DFT results

Task: estimate the r2SCAN on r2SCAN+rVV10 geometries result for a C atom (bonded to 2 H, O and C) of intact adsorbed EtOH on bare 4H-SiC(11-20) (coverage 0.93 per nm²) (remark: at best metastable, as a reacted form is lower; less sure, as electrons probably drifted into a level that the hole pulls down).
Answer: QTAIM charge of C in the presence of the core hole, including the hole's charge -0.60 e and adsorbate's uptake of Bader electrons in response to core ionisation (overstates the charge transfer) 0.21

Task: estimate the r2SCAN on r2SCAN+rVV10 geometries result for a C atom (bonded to O and W, and to N of the surface) of intact adsorbed W(CO)6 on clean GaN(10-10) slab (coverage 1.01 × 10¹⁴ cm⁻²) (remark: at best metastable, as a reacted form is lower; less sure, as electrons probably drifted into a level that the hole pulls down).
Answer: QTAIM charge of C in the presence of the core hole, including the hole's charge 0.11 e and adsorbate's uptake of Bader electrons in response to core ionisation (overstates the charge transfer) 0.93

Task: estimate the r2SCAN on r2SCAN+rVV10 geometries result for a C atom (in CH3; bonded to 3 H, and to Ge of the surface) of the adsorbed product of the step AlMe2(OiPr) → AlMe(OiPr)* + Me* on bare Ge(100), with buckled dimers (p(2×2)) (coverage 0.78 per nm²) (remark: the product may have lower forms).
Answer: Bader charge on C in the ground state -0.45 e, QTAIM charge of C in the presence of the core hole, including the hole's charge -1.21 e and adsorbate's uptake of Bader electrons in response to core ionisation (overstates the charge transfer) 0.42

Q: What does r2SCAN on r2SCAN+rVV10 geometries give for a C atom (in C2H5S; bonded to 2 H, C and S) of reacted EtSH (split into C2H5S (on La) and H (on O)) on La2O3(0001) (hexagonal phase, clean surface) (coverage 0.83 × 10¹⁴ cm⁻²) (remark: other products may be lower)?
A: The Bader charge on C in the ground state is -0.02 e.

Q: What does r2SCAN on r2SCAN+rVV10 geometries give for a C atom (bonded to 3 H and N; one of 4 alike) of intact adsorbed Hf(NEtMe)4 on Ir(111) (clean surface) (coverage 0.63 × 10¹⁴ cm⁻²)?
A: The Bader charge on C in the ground state is 0.30 e, the QTAIM charge of C in the presence of the core hole, including the hole's charge is -0.79 e, the adsorbate's uptake of Bader electrons in response to core ionisation (overstates the charge transfer) is 0.52 and the spread of the C 1s initial-state shifts across like atoms (highest minus lowest) is 0.49 eV.

Q: What does r2SCAN on r2SCAN+rVV10 geometries give for a C atom (bonded to 3 H and Pt; one of 3 alike) of intact adsorbed Pt(MeCp)Me3 on F-terminated amorphous Al2O3 (7.2 F nm⁻²) (coverage 0.90 × 10¹⁴ cm⁻²) (remark: one small patch, and a learned potential made the glass; the surface is metastable, as it has a lower form)?
A: The Bader charge on C in the ground state is -0.14 e, the QTAIM charge of C in the presence of the core hole, including the hole's charge is -1.05 e, the adsorbate's uptake of Bader electrons in response to core ionisation (overstates the charge transfer) is 0.07 and the spread of the C 1s initial-state shifts across like atoms (highest minus lowest) is 0.29 eV.

Task: estimate the r2SCAN on r2SCAN+rVV10 geometries result for a C atom (bonded to H, 2 C and Hf; one of 5 alike) of intact adsorbed HfCp(NMe2)3 on F-terminated amorphous HfO2 (6.7 F nm⁻²) (coverage 0.84 × 10¹⁴ cm⁻²) (remark: one small patch, and a learned potential made the glass; the surface is metastable, as it has a lower form).
Answer: Bader charge on C in the ground state -0.10 e, QTAIM charge of C in the presence of the core hole, including the hole's charge -1.26 e, adsorbate's uptake of Bader electrons in response to core ionisation (overstates the charge transfer) 0.12 and spread of the C 1s initial-state shifts across like atoms (highest minus lowest) 0.13 eV

Task: estimate the r2SCAN on r2SCAN+rVV10 geometries result for a C atom (bonded to 3 C and As) of intact adsorbed AsH2(tBu) on Cu(111) (clean surface) (coverage 1.14 × 10¹⁴ cm⁻²).
Answer: Bader charge on C in the ground state -0.18 e